Crystal  Space group  Case  Theory  Calculated largest eigenvalue gap in the neighborhood of the Fermi level [eV]  Calculated ε(lowest unoccupied) − ε(highest occupied) [eV]
Al2Te2BrI  Cm  P substituting for Te (site 1 of 2), 1 in 12  HSE06+D3(BJ)  2.546  0.000